{"formula": "monoclinic AsLi4P3Sr4", "sg": "#6", "xc": "GGA-PBEsol", "remark": "doubtful", "direction-averaged optical dielectric constant": 8.601, "isotropically averaged refractive index n(λ → ∞)": 2.933}
{"formula": "InAl3N4", "sg": "Amm2", "case": "neutral Al interstitial, 32-atom cell, from the pure elements", "xc": "GGA-PBEsol", "defect formation energy [eV]": 5.50}
{"formula": "orthorhombic Ti-Al compound Ti4Al", "sg": "#74", "case": "(100) surface plane, d_slab = 6.6 Å", "xc": "r²SCAN", "work function φ [eV]": 4.30}
{"formula": "trigonal Pt-Ni-Cu-Al compound PtNiCu2Al6", "sg": "#156", "xc": "r²SCAN", "a [Å]": 4.142, "cell parameter along the c axis [Å]": 9.903}
{"formula": "Ta8RuAlC6", "sg": "P-6m2", "xc": "HISS", "stiffness matrix element C33 [GPa]": 513.5, "stiffness matrix element C44 [GPa]": 170.0, "νH": 0.243}
{"formula": "trigonal Ga2GeO6Si", "sg": "#157", "xc": "mBJ", "calculated band gap Eg [eV]": 5.10}
{"formula": "tetragonal calcium iridium nickel phosphide CaIrNiP2", "sg": "#119", "case": "(100) surface plane, d_slab = 7.9 Å", "xc": "optB88-vdW", "work function φ [eV]": 3.81}
{"formula": "monoclinic strontium lanthanum silver selenide SrLaAgSe3", "sg": "#11", "case": "(100) surface plane, d_slab = 7.6 Å", "xc": "HISS+SOC", "calculated direct gap Eg,dir [eV]": 2.306}
{"formula": "hexagonal Pd-Cd-Ga compound Pd6CdGa", "sg": "#187", "xc": "PET-MAD-S 1.6 (machine-learned potential)", "remark": "doubtful: the cell and its end members may not have kept one structure", "E_mix (ref. Pd3Cd and Pd3Ga, both P63/mmc) [meV per atom]": 13.80}
{"formula": "orthorhombic gold tin antimonide Au2Sn2Sb", "sg": "#36", "case": "(010) surface plane, d_slab = 6.3 Å", "xc": "r²SCAN", "work function φ [eV]": 4.39}
{"formula": "tetragonal tantalum sulfide Ta3S2", "sg": "#139", "case": "O_i[0] defect, relative to the pure elements, supercell of 25 atoms", "xc": "rVV10", "defect formation energy [eV]": -1.73}
{"formula": "MgCd2STe2", "sg": "P3m1", "xc": "r²SCAN+D4", "calculated direct gap Eg,dir [eV]": 0.939}
{"formula": "tetragonal magnesium mercury lead phosphide MgHgPb2P4", "sg": "#82", "xc": "PET-OMAD-S+D3(BJ) (machine-learned potential)", "average volume per atom [Å3/atom]": 25.4}
{"formula": "orthorhombic indium gallium aluminum phosphide In4GaAl2P7", "sg": "#44", "case": "Va_Al[0] defect (site 1 of 2), 28-atom supercell", "xc": "GGA-PBEsol", "remark": "doubtful", "calculated largest Eg near the Fermi energy [eV]": 0.246}
{"formula": "rhombohedral ordered W0.875Mo0.125", "sg": "#166", "case": "Ta_Mo defect, sublattice concentration 1/4", "xc": "optB86b-vdW", "remark": "doubtful: it includes the strain energy of another functional's geometry", "energy of substitution [eV]": -0.51}
{"formula": "calcium zinc gallium silicide CaZn2GaSi", "case": "(100) surface slab, ~8 Å thick, indexed on the ordered crystal's axes", "xc": "OFR2", "remark": "doubtful", "density of states within about 0.2 eV of the Fermi energy [states/eV per atom]": 0.302}